Simulation summary

Q: What does MACE-MPA-0 (machine-learned potential) give for GaBiS4 (space group Cmmm, No. 65)?
A: The atomic volume is 23.5 Å³/atom.

Q: What does mBEEF give for CuCo5 (space group Cmmm, No. 65)?
A: The magnetic moment is 1.48 μB/atom.

Q: What does DFT (PBEsol) give for Ag4PbGeSe2Te4 (space group Cm, No. 8)?
A: The formation energy is -0.06 eV atom⁻¹.

Q: What does PET-OMat-S (machine-learned potential) give for Ti2IrPtNi2Ga2 (space group P-4m2)?
A: The atomic volume is 14.1 Å³/atom.

Task: estimate the HSE06 hybrid DFT result for Sr5Ba (space group P4/mmm, No. 123) (remark: doubtful: it includes the strain energy of another functional's geometry).
Answer: formation energy 0.04 eV atom⁻¹

Q: What does LDA (VWN) give for TaPtS2Te2 (space group P2/m, No. 10)?
A: The calculated Eg is 0.00 eV.

Task: estimate the HSE06 hybrid DFT result for CaZn2O3 (space group Immm) (at 15 GPa).
Answer: atomic volume 10.5 Å³/atom

Task: estimate the OFR2 result for HfZrGe2As2 (space group P4mm, No. 99).
Answer: formation energy -0.76 eV atom⁻¹

Task: estimate the mBEEF result for CsTaCl3 (space group P63/mmc, No. 194) (remark: doubtful: it includes the strain energy of another functional's geometry).
Answer: formation energy -1.35 eV atom⁻¹

Q: What does rev-vdW-DF2 give for CaPdCl6 (space group R-3m, No. 166)?
A: The formation energy is -1.26 eV atom⁻¹.

Q: What does evGW0@PBEsol give for SrPbSnO4 (space group Cmcm)?
A: The calculated minimum direct band gap is 4.012 eV.

Q: What does r2SCAN meta-GGA give for Pt2Al3 (space group P-3m1, No. 164) (under uniaxial strain of -1.2% in the [0001] direction)?
A: The cell length a is 4.220 Å, the length of lattice vector c is 5.132 Å, the density is 9.884 g/cm^3, the mean nearest-neighbor separation is 2.496 Å, the shortest Al–X distance (X in the first shell) is 2.475 Å and the distance from aluminum to the furthest atom in its first coordination sphere is 3.034 Å.
In experiments on unstrained Pt2Al3 (hexagonal, P-3m1), a = 4.209 Å. In experiments on unstrained Pt2Al3 (phase not stated), the density is 9.862 g/cm³ (phase stable below 1794 K, X-ray).